compound  system  theory  smallest interatomic distance between non-bonded adsorbate H and surface C atoms [angstrom]  largest Δd(Ta-N) on adsorption [angstrom]
Ta(NMe2)5 adsorbed on a free sheet of graphene  coverage 0.77 per nm², intact  r2SCAN+rVV10  2.84  0.014